Computed values

| Compound | Case | Method | Remark | Result |
|---|---|---|---|---|
| pristine Ta-terminated θ-TaN (0001) surface | ordered monolayer of the thiol C6H6S (R-SH → RS* + ½ H2, R = phenyl), areal density 4.48 nm⁻², 2-molecule supercell | rev-vdW-DF2 | a ring has leant over, and binds through its carbons | ⟨N_bonds⟩ (molecule–surface) 9 per molecule; mean bond length between adsorbate C and surface Ta 2.50 Å; mean bond length between adsorbate S and surface Ta 2.48 Å |
| bare Al(111) | ordered monolayer of the alkyne C8H6 (R-C≡CH → RCC* + ½ H2, R = phenyl), 3.63 molecules per nm², 1 per cell | rev-vdW-DF2 | - | ⟨N_bonds⟩ (molecule–surface) 3 per molecule; mean bond length between adsorbate C and surface Al 2.22 Å |
| clean rhodium (111) surface | ordered monolayer of the carboxylic acid C13H10O2 (R-COOH → RCOO* + ½ H2, R = biphenyl-4-yl), areal density 4.02 nm⁻², 2-molecule supercell | rev-vdW-DF2 | - | ⟨N_bonds⟩ (molecule–surface) 2 per molecule; mean bond length between adsorbate O and surface Rh 2.08 Å |
| clean gold (111) surface | ordered monolayer of the sulfonic acid C6H6O3S (R-SO3H → RSO3* + ½ H2, R = phenyl), areal density 3.92 nm⁻², 2-molecule supercell | rev-vdW-DF2 | without the herringbone reconstruction | ⟨N_bonds⟩ (molecule–surface) 3 per molecule; mean bond length between adsorbate O and surface Au 2.38 Å |
| clean tantalum (110) surface | ordered monolayer of the carboxylic acid C13H26O2 (R-COOH → RCOO* + ½ H2, R = dodecyl), areal density 5.21 nm⁻², 2-molecule supercell | rev-vdW-DF2 | a carboxylate has bent over, and binds through its carbon too | ⟨N_bonds⟩ (molecule–surface) 8 per molecule |
| bare tetragonal SrTiO3(001), TiO2-ended | ordered monolayer of the thiol C6H6S (R-SH → RS* + H*, R = phenyl, H* on a surface anion), areal density 4.95 nm⁻², 3-molecule supercell | rev-vdW-DF2 | not every molecule is bonded to the surface; protons moved, so the layer isn't quite the equation's product | ⟨N_bonds⟩ (molecule–surface) 1 per molecule; mean bond length between adsorbate S and surface Ti 2.40 Å; C_ads–Ti_surf bond distance 2.81 Å |
| rutile TiO2, clean (110) surface | ordered monolayer of the thiol C7H8S (R-SH → RS* + H*, R = benzyl, H* on a surface anion), areal density 3.49 nm⁻², 2-molecule supercell | rev-vdW-DF2 | sensitive to the slab's thickness; protons moved, so the layer isn't quite the equation's product | ⟨N_bonds⟩ (molecule–surface) 1 per molecule; mean bond length between adsorbate S and surface Ti 2.61 Å |